DFT results

| Crystal | Symmetry | System | Method | Remark | Result |
|---|---|---|---|---|---|
| BaCuSn3 | I4mm, No. 107 | - | LDA | - | N(E) within ~0.4 eV of EF 0.318 states/eV per atom |
| Au4Pb4BiSb3 | P-43m | - | HSE | doubtful | N(E) within ~0.4 eV of EF 0.239 states/eV per atom |
| InGa2P2Sb | Cm, No. 8 | - | LDA | - | N(E) within ~0.4 eV of EF 0.078 states/eV per atom |
| ScPdAg | Fmm2 | - | r²SCAN | - | N(E) within ~0.4 eV of EF 0.514 states/eV per atom |
| Ir2Co4AlGa5 | I4/mmm, No. 139 | - | HSE | - | N(E) within ~0.4 eV of EF 0.290 states/eV per atom; spin polarization around the Fermi energy -29.79 %; maximum site-projected spin moment 1.312 μB |
| W2Zr2S7Se | P3m1, No. 156 | in the W2Mo2S7Se lattice | rVV10 | - | N(E) within ~0.4 eV of EF 0.353 states/eV per atom |
| Sc2Ag2AlGa | Amm2, No. 38 | - | HSE | - | N(E) within ~0.4 eV of EF 0.491 states/eV per atom |
| Ti2TaNbCu8 | C2/m, No. 12 | - | r2SCAN+SOC | - | N(E) within ~0.4 eV of EF 0.423 states/eV per atom |
| Y3ScC2 | R-3m | - | GGA-PBEsol | - | N(E) within ~0.4 eV of EF 0.821 states/eV per atom; G_VRH 28.76 GPa; Young's modulus (Voigt–Reuss–Hill average) 75.19 GPa; elastic stiffness constant C11 153.4 GPa; elastic stiffness constant C12 53.99 GPa; elastic stiffness constant C13 22.49 GPa |
| HfIn3 | Fmmm, No. 69 | - | r²SCAN | - | N(E) within ~0.4 eV of EF 0.332 states/eV per atom; frequency of the highest optical mode at Γ in the computed cell 168.5 cm⁻¹ |
| Ba2SrLa3Ca6 | I4mm, No. 107 | (110)-plane biaxial strain: +3% | HISS | - | N(E) within ~0.4 eV of EF 1.175 states/eV per atom; strain energy per atom 5.663 meV/atom; mean biaxial stress (tension positive) 0.675 GPa |
| CrTiAs2 | P-3m1, No. 164 | - | LDA | - | N(E) within ~0.4 eV of EF 0.694 states/eV per atom; maximum site-projected spin moment 2.363 μB |